Simulation summary

According to DFT (r2SCAN), a neutral N vacancy in La2WMoN6 (C2) has a total magnetic moment difference (cell with one vacancy minus perfect cell) of 1 μ_B. At the DFT (r2SCAN) level, V_O[0] in monoclinic Pb₃HgRu₄O₁₄ (C2) shows a total magnetic moment difference (cell with one vacancy minus perfect cell) of 0.11 μ_B. At the HSE06+D3 level, V_S[0] in rhombohedral Ca₄Bi₂S₇ (R3̄m) shows a total magnetic moment difference (cell with one vacancy minus perfect cell) of 0.00 μ_B. At the DFT (r2SCAN) level, V_Bi[0] in hexagonal Bi₂Nb₃S₆ (P6₃/mcm) shows a total magnetic moment difference (cell with one vacancy minus perfect cell) of 0.00 μ_B. At the DFT (r2SCAN) level, v_O[0] in tetragonal TaV₃O₁₀ (P4) (remark: unsure) shows a total magnetic moment difference (cell with one vacancy minus perfect cell) of 0.00 μ_B. At the r2SCAN+rVV10 level, V_Cd[0] in orthorhombic CdBeTe₂ (Pna2₁) shows a total magnetic moment difference (cell with one vacancy minus perfect cell) of 0.64 μ_B. At the DFT (r2SCAN) level, V_N[0] in orthorhombic ZrMo₂N₄ (Pbcn) shows a total magnetic moment difference (cell with one vacancy minus perfect cell) of 1 μ_B. According to DFT (r2SCAN), a neutral O vacancy in ZnMnTeO6 (P312) has a total magnetic moment difference (cell with one vacancy minus perfect cell) of 0.00 μ_B. At the DFT (r2SCAN) level, V_Pt[0] in rhombohedral Hf₂PdPtAlSb (R3m) shows a total magnetic moment difference (cell with one vacancy minus perfect cell) of 0.00 μ_B. At the hybrid DFT (HSE06) level, V_O[0] in pyrochlore Hg₂Ta₂O₇ shows a total magnetic moment difference (cell with one vacancy minus perfect cell) of 0.00 μ_B. According to r2SCAN+rVV10, V_S[0] in monoclinic K₃Sr₁₆Sm₅As₂S₂₂ (C2/m) (remark: 4f moments left out) has a total magnetic moment difference (cell with one vacancy minus perfect cell) of 0.98 μ_B. At the DFT (r2SCAN) level, V_N[0] in monoclinic Nd₂AlN₃ (C2/c) (remark: 4f moments left out) shows a total magnetic moment difference (cell with one vacancy minus perfect cell) of 0.00 μ_B.